First-principles data

When Os on the Mg site in MgO (magnesium oxide) (N↑ − N↓ equivalent to 2 μB at q = +2 and 1 μB at q = +1) is calculated with DFT-HSE06 (remark: such values missed their lab check), the relaxation energy (charge +2, from the geometry of charge +1) is 1.16 eV, the Huang Rhys factor (charge +2, from the geometry of charge +1) is 14, the effective phonon energy (charge +2, along the +2/+1 configuration coordinate) is 78 meV, the relaxation energy (charge +1, from the geometry of charge +2) is 1.18 eV, the Huang Rhys factor (charge +1, from the geometry of charge +2) is 15 and the effective phonon energy (charge +1, along the +2/+1 configuration coordinate) is 76 meV.

We ran LAK on r²SCAN geometries on an O atom (bonded to 1 In and 2 Zn; 3.25 Å from the defect) at interstitial H (charge -1; as H on metal; nearest metals Ga at 1.6 Å, In at 2.3 Å, Zn at 2.7 Å, In at 2.8 Å and In at 3.3 Å) in amorphous phase of In-Ga-Zn-O with 3:2:1 cation stoichiometry (remark: such values missed their lab check; a learned potential made the glass; usually not the lowest form at this charge) and found that its quadrupole coupling C_Q of ¹⁷O is 5.93 MHz.

We ran r²SCAN+rVV10 on the band of the up-and-down vibration of H bonded to three Mo (mixed with the in-plane vibration of H bonded to three Mo; one mode per cell) at the reacting site after the step N2H4 → NHNH2* + H* (N2H4 dissociates at a bond to H) on Mo(110), with half a layer of O in threefold hollows (2×1) (1.1 nm² cell) (remark: not checked against measurements; the product may have lower forms) and found that its infrared intensity (per cell, field normal to the surface) is 1.9 km/mol.

When Hf on Al's site next to a vacancy of O in rhombohedral LaAlO3 (R-3c) (in its lowest form at each charge) is calculated with DFT-r2SCAN (remark: rough, as the host's stress is far from linear; not checked against measurements), the relaxation volume (charge -1, Fermi level at the valence band top) is 13.1 Å³ and the relaxation volume (charge -1, Fermi level at the conduction band bottom) is 14.0 Å³.

When the reaction Ni(Me-amd)2* → Ni(CH3NC(CH3)NCH2)(Me-amd)* + H* on Ni/Si-terminated NiSi(111) precovered with 2.6 Si per nm² (1.54 nm² cell, Me-amd: N,N'-dimethylacetamidinate) is calculated with harmonic transition-state theory on optB88-vdW//rev-vdW-DF2 (remark: the same calculation in rev-vdW-DF2 missed its lab check on clean surfaces' barriers; the saddle has no imaginary mode on a rigid slab; DFT didn't follow the whole path; may be too fast, as any rise to the separated fragments isn't counted), the log10 of the reaction probability per collision from the gas (300 °C) is 0.0.

When the complex formed by Ag on the Zn site and Al on the Zn site in ZnO (zinc oxide) (defect charge 0, C1 point symmetry) is calculated with RPBE at r²SCAN's lattice, the mean distance from Al to 4 O neighbours (for the defect's Al) is 1.781 Å.

When Au diffusion via vacancies in ZrC (zirconium carbide) (Fm-3m) (occupying the Zr lattice site, associated with a missing Zr atom) is calculated with RPBE on r²SCAN geometries (remark: not checked against measurements; an upper bound; a lower path may be missing; activation energies built on it missed their lab check), the migration barrier (in all three dimensions) is 5.21 eV and the top of the highest hop in which the guest moves (above the lowest guest-vacancy pair) is 4.19 eV.

We ran r²SCAN+rVV10//rev-vdW-DF2 on the reaction Al(CH3)3I* + Cu* → Al(CH3)2I* + Cu(CH3)* on Cu(111) (remark: this method puts whole depositions too far uphill; an adsorbate has partly split) and found that its reaction energy (each species adsorbed separately) is -0.60 eV.

When interstitial O near the interface of ZrO2/SiO2 on Si(001) (0.2 Å into the amorphous SiO2 from interface 3, the second interface of SiO2 with ZrO2, bonded to 1 O + 2 Zr at charge 0, bonded to 2 Zr at charge -2) is calculated with DFT-HSE06 (remark: one site in one model; the defect moves or rebonds away from this site; not converged with the cell's size; its depth differs with its charge; this method missed its lab check), the effective correlation energy U (charge -1) is -1.10 eV.

When Ca on Al's site next to Ge on Al's site in wurtzite AlN (P63mc) (in its lowest form at each charge) is calculated with DFT-HSE06 (remark: the pair may not be bound; not checked against measurements), the relaxation volume (charge -2, Fermi level at the valence band top) is 21.9 Å³, the relaxation volume (charge -2, Fermi level at the conduction band bottom) is 8.0 Å³, the slope of the formation energy with tensile biaxial strain in the (001) plane (charge -2, Fermi level at the valence band top) is -546 meV/%, the slope of the formation energy with tensile strain under uniaxial stress along [100] (charge -2, Fermi level at the valence band top, minimum over orientations) is -203 meV/% and the slope of the formation energy with tensile strain under uniaxial stress along [100] (charge -2, Fermi level at the valence band top, maximum over orientations) is -188 meV/%.

We ran DFT-HSE06 on Ba on the Zr site in m-zirconia (charge -1, spin 1/2, about C1 symmetry, nucleus: Ba with 8 O at 2.39 to 3.28 Å, part of the defect, 4.45 Å from the atom with the most spin) (remark: this charge is never the stable one) and found that its quadrupole coupling eQVzz/h of ¹³⁷Ba is -114 MHz, its field-gradient asymmetry η is 0.70, its net spin on the atom (in its Voronoi cell) is 0.022 electrons, its net s spin on the atom (in its PAW sphere) is 0.002 electrons, its net p spin on the atom (in its PAW sphere) is 0.015 electrons and its net d spin on the atom (in its PAW sphere) is 0.008 electrons.

We ran DFT-HSE06 on the complex formed by Mg on the Hf site and an interstitial Cu atom in m-hafnium oxide (charge +2, spin 1/2, about C1 symmetry, nucleus: O with 3 Hf at 2.03 to 2.19 Å, 2.72 Å from the atom with the most spin) and found that its isotropic ¹⁷O hyperfine coupling a is -8.97 MHz, its axial ¹⁷O hyperfine coupling b (A∥ = a + 2b) is -8.81 MHz, its quadrupole coupling eQVzz/h of ¹⁷O is -0.87 MHz, its field-gradient asymmetry η is 0.17, its net spin on the atom (in its Voronoi cell) is 0.049 electrons and its net s spin on the atom (in its PAW sphere) is 0.001 electrons.